DFT results

tetragonal CuGeLaO (102) [#129]; PET-MAD, on structures that it relaxed and DFT didn't (remark: on (102), nearest to O); MLIP activation barrier Ea for NH3 dissociation from the gas phase at MLIP-optimized geometries: 0.16 eV; activation energy for NH3* dissociation (ML potential energies and geometries): 0.93 eV; MLIP transition-state energy for NH3 dissociation on MLIP-relaxed structures: 0.16 eV